First-principles data

According to SOGGA, Nb2VB4 [Immm] has a density of states within about 0.2 eV of the Fermi level of 0.365 states/eV per atom.

According to DFT (PBEsol), tetragonal TaAu6Al [P4/mmm] has a volume of 17 Å³ per atom.

According to PET-OMat-S (machine-learned potential), orthorhombic Ti2PtSi2 [Immm] has a formation energy of -0.8 eV per atom.

At the DFT (PBEsol) level, V4FeNi [P4/mmm] shows a net magnetic moment of 0.2 μB per atom.